With hybrid DFT (HSE06), we obtain for SiB2O5 [I41/a, #88] a calculated minimum vertical gap between the valence and conduction bands of 7.87 eV.

With DFT (r2SCAN), we obtain for K14AgBiO4(PO4)4 [P1, #1] a net magnetic moment μ of 0.00 Bohr magnetons per atom.

With DFT (r2SCAN), we obtain for Ba3Sr4Hf6V2As2O17 [I4/mmm, #139] a ρ of 7.58 g cm⁻³, an energy relative to the most stable decomposition products of 58 meV/atom, a cohesion energy of 6.53 eV per atom and a DOS(EF) of 0.21 per eV per atom.

With DFT (r2SCAN), we obtain for Ti3CrC [C2/m, #12] a maximum local moment m_max of 2.36 Bohr magnetons, a magnetisation μ0M of 0.00 T and a magnitude of the spin polarization at the Fermi level of 0.00 %.

Calculations on CuTiS2 [P63/mmc] with r²SCAN+rVV10 yield a ρ of 4.77 g cm⁻³, an energy relative to the most stable decomposition products of 227 meV/atom, a cohesion energy of 4.78 eV per atom and a DOS(EF) of 0.07 per eV per atom.

Calculations on Y2Sc2ZrP3 [P21/c, #14] with DFT (r2SCAN) yield a ΔEf of -1.32 eV per atom.

With PBEsol+DMFT at 600 K with U = 5 eV, we obtain for NiAlO2 [C2/m, #12] (u: 5.0, double counting: following, bands: pbesol, kelvin: 600) a relative DMFT spectral weight of the magnetic ions at the poorer gap edge (taken as 0 for no gap or a gap set by a wide band) of 0.00 %.

Calculations on GaGe14Sb [F-43m, #216] with DFT (r2SCAN) yield a ρ of 5.31 g cm⁻³, an energy relative to the most stable decomposition products of 45 meV/atom, a cohesion energy of 3.71 eV per atom and a DOS(EF) of 0.01 per eV per atom.

With OFR2, we obtain for Mn2Al [I4/mmm] a ρ of 6.74 g cm⁻³ and a DOS(EF) of 0.91 per eV per atom.

Calculations on Cs5KAsI3 [P21/c] with r²SCAN+rVV10 yield a calculated band gap of 0.38 eV.

Calculations on YGa3N4 [Pmn21, #31] with DFT (r2SCAN) yield a ΔEf of -0.79 eV per atom.

With r²SCAN+rVV10, we obtain for AlSi2Bi [R3m, #160] a calculated band gap of 0.00 eV.